Calculations on monoclinic K3Y2LuTe6 (C2/m) with WC (remark: doubtful: it includes the strain energy of another functional's geometry) yield a formation enthalpy of -1.37 eV atom⁻¹.